[r²SCAN] Tb2MnIr3 [#194], V_Mn^{0}, manganese chemical potential at its upper limit: E_f = 2.4 eV
[r2SCAN+rVV10] 1T-zirconium(IV) sulfide, V_S^{0}, sulfur chemical potential at its upper limit: E_f = 3.6 eV
[r²SCAN] Nd3GdAl4O12 [#6], V_O^{0}, oxygen chemical potential at its upper limit: E_f = 6.8 eV
[r²SCAN] Mg2AsN3 [#36], V_N^{0}, nitrogen chemical potential at its upper limit: E_f = 2.3 eV
[r²SCAN] Mg2Zr5O12 [P-1], neutral O vacancy, O-rich: E_f = 6.5 eV
[r²SCAN] GaRuO4 [#65], V_O^{0}, oxygen chemical potential at its upper limit: E_f = 2.1 eV